DFT results

## Ti2MoGe6 in C222, on the lattice of V2MoGe6
DFT-HSE06 results
N(E) within ~0.2 eV of E_F: 0.229 states/eV per atom